the third reaction intermediate for HF-induced rupture of the Si-N bond in a Si(NH2)2(OH)-NHSiH3 cluster representing silicon nitride, in aqueous solution (4 further explicit waters, etchant at 1 mol/L, associative path; at this point: adduct) was studied in B3LYP-D4/C-PCM, where its Si(central)–N(leaving) bond length equals 2.013 Å, its silicon–fluorine distance in the new bond equals 1.659 Å and its angle subtended at the central atom by the added group and the leaving group equals 87 °.

a single Sb adatom on Pt(111) (unreacted with the surface) was studied in r2SCAN+rVV10 (remark: this method missed its lab check; the program warned about an electronic state), where its adsorption energy relative to the isolated gas-phase atom (positive = exothermic) equals 5.04 eV.

V_O near the interface of amorphous HfO2 deposited on monolayer WSe2 (2.5 Å from interface 1 in a-HfO2, coordinated by 3 Hf) was studied in r2SCAN+rVV10 (remark: one site in one model; shallow levels aren't counted; the defect moves or rebonds away from this site; a lower structure may be missing), where its energetically favored charge state across the whole bandgap of monolayer (ML) WSe2 equals 2 e.

Within RPBE//r2SCAN+rVV10, the reaction F(g) → F(surface) on F-covered W(100) at a coverage of 20.0 F atoms/nm², starting from the clean surface (surface area of 0.80 nm² per cell) (remark: r2SCAN+rVV10 missed its lab check; a rebuilt layer, which a real surface needn't reach; r2SCAN+rVV10's magnetism here may be an artefact) is found to have a mean ΔE_rxn from zero up to this coverage of -4.48 eV.

the reaction SiHCl3* → SiCl3* + H* on Ru/Si-terminated CsCl-type RuSi(110) with 2.1 trimethylenemethane (tmm) per nm² preadsorbed (0.97 nm² cell, tmm: trimethylenemethane) was studied in optB88-vdW//rev-vdW-DF2 (remark: the same calculation in rev-vdW-DF2 missed its lab check on clean surfaces' barriers; a lower path may have been missed; any barrier to entering the layer is left out), where its apparent activation barrier, referenced to the gas-phase reactant equals -0.45 eV.

Within HISS, N on Si's site near the interface of nitrided SiO2 on Si(001) (z = 2.6 Å into Si, with z = 0 at interface 1) (remark: one site in one model; one charge is only metastable; includes a wider rearrangement of the stack; the same calculation in HSE06 missed its lab check) is found to have a thermodynamic transition level ε(-1/-2) relative to the Si valence band maximum of 1.44 eV.

Within G0W0@ωB97X-D3(BJ)//ωB97X-D3(BJ), gaseous CuF(hfac) (name: fluoro(hexafluoroacetylacetonato)copper) (remark: not checked against measurements) is found to have a BE of occupied level 19 (levels counted from the highest, degeneracies grouped) of 16.0 eV, a BE of occupied level 20 (levels counted from the highest, degeneracies grouped) of 16.2 eV, a BE of occupied level 21 (levels counted from the highest, degeneracies grouped) of 16.4 eV, a BE of occupied level 22 (levels counted from the highest, degeneracies grouped) of 16.4 eV, a BE of occupied level 23 (levels counted from the highest, degeneracies grouped) of 16.5 eV and a BE of occupied level 24 (levels counted from the highest, degeneracies grouped) of 16.8 eV.

gaseous Hf(OH)2 (name: dihydroxohafnium) was studied in binary-encounter-Bethe (BEB) theory on G0W0 levels//ωB97X-D3(BJ) (remark: not checked against measurements), where its maximum total ionisation cross section by electron impact equals 9.87 Å² and its electron kinetic energy at the ionisation cross-section peak (E_peak) equals 68 eV.

Within r2SCAN+rVV10, a gain peak (mostly the symmetric C-H stretch of CH3 bonded to Hf) in the infrared difference spectrum (after less before, reacting groups only, field normal to the surface, 20 cm-1 line width) of the step O-H* + HfCp2Me2 → O-Hf(C5H5)2Me* + CH4 on (101) surface of α-cristobalite SiO2 with 4.9 Q³ silanols/nm² (in-plane cell area of 1.6 nm²) (remark: such values missed their lab check in r2SCAN+rVV10; the product may have lower forms) is found to have a harmonic wavenumber of 2971 1/cm.

An O atom (bonded to 3 Zr at 2.06 to 2.15 Å; 2.4 Å from the defect's centre; 1.2 Å into the amorphous ZrO2 from the interface) at an O vacancy (charge 0; 0.9 Å into the amorphous Al2O3 from the interface) in a stack of amorphous ZrO2 on amorphous Al2O3 was studied in HSE06 (remark: one small model of the interface; includes a wider rearrangement of the stack), where its net charge on O from ground-state IAO population analysis equals -0.77 e.

Within B2GP-PLYP-D3(BJ)//ωB97X-D3(BJ), the gas-phase dissociative ionization e⁻ + V(SiMe3)Cl3 → VCl3 + SiMe3⁺ + 2 e⁻ (remark: not checked against measurements; spin-contaminated) is found to have a thermodynamic energy threshold E_thr at 0 K of 7.79 eV.

Magnesium incorporated on the boron sublattice in c-boron nitride (global-minimum configuration found for each charge state) was studied in HSEsol (remark: one charge would lose its carrier to a band; not checked against measurements), where its charge-state transition level (+1/0) referenced to the VBM equals -0.02 eV, its rate of change with pressure of E_T − E_V for the (+1/0) level equals 0 meV/GPa and its pressure coefficient of E_C − ε(+1/0) equals 4 meV/GPa.

Within HSE06, a pair made of carbon incorporated on the oxygen sublattice and carbon incorporated on the oxygen sublattice in corundum (alumina) (charge 0, spin 1, about C1 symmetry, nucleus: Al with 5 O at 1.86 to 2.06 Å, 3.28 Å from the atom with the most spin) (remark: the isotropic part lacks core polarization) is found to have an aluminum-27 A-tensor principal value closest to zero of 26.3 MHz, an intermediate-magnitude principal value of the ²⁷Al hyperfine tensor of 26.4 MHz and a principal ²⁷Al hyperfine coupling of largest magnitude of 38.6 MHz.

An O atom (bonded to 1 Ga and 3 Zn; 2.48 Å from the defect) at interstitial H (charge -1; as H on metal; nearest metals Zn at 1.5 Å, Zn at 2.0 Å, Zn at 2.7 Å, Zn at 2.8 Å and Zn at 3.0 Å) in amorphous Ga-Zn-O with Ga:Zn = 1:5 was studied in HSE06 on r2SCAN geometries (remark: such values missed their lab check; a learned potential made the glass; usually not the lowest form at this charge), where its ¹⁷O quadrupole coupling constant (C_Q) equals 1.00 MHz.

Within transition-state theory on HSE06-D3(BJ)//r2SCAN+rVV10 with a CCSD(T) cluster correction, the reaction O-H* + InMe3 → O-InMe2* + CH4 (first ligand exchange) on (0001) face of β-Si3N4 bearing 6.0 OH and 6.0 NH per 100 Å² (in-plane supercell area of 1.50 nm²) (remark: r2SCAN+rVV10 missed its lab check on barriers) is found to have a log10 of the barrier-crossing rate in s⁻¹ per vacant site from the gas phase at 100 °C and 1 Torr of 2.6, a log10 of the barrier-crossing rate in s⁻¹ per vacant site from the gas phase at 200 °C and 1 Torr of 2.3, a log10 of the barrier-crossing rate in s⁻¹ per vacant site from the gas phase at 300 °C and 1 Torr of 2.1, a log10 of the barrier-crossing rate in s⁻¹ per vacant site from the gas phase at 400 °C and 1 Torr of 2.0, a log10 of the rate constant (s⁻¹) for reaction from the adsorbed state at 100 °C of 3.9 and a log10 of the rate constant (s⁻¹) for reaction from the adsorbed state at 200 °C of 5.9.

A hydroxyl's O at an O vacancy holding two H (charge +2) in amorphous In-Ga-Zn oxide (In:Ga:Zn = 1:3:6) was studied in LAK on r2SCAN geometries (remark: such values missed their lab check; a learned potential made the glass; some sites aren't minima in HSE06; some sites include a lasting rearrangement of the glass), where its ¹⁷O NMR quadrupolar coupling magnitude abs(C_Q), averaged over 8 sites equals 5.66 MHz, its smallest magnitude of C_Q = e²qQ/h for ¹⁷O among 8 sites equals 4.61 MHz, its largest absolute ¹⁷O quadrupole coupling constant C_Q among 8 sites equals 7.19 MHz and its site-to-site variation in the absolute ¹⁷O quadrupole coupling constant C_Q (1σ, 8 sites) equals 0.94 MHz.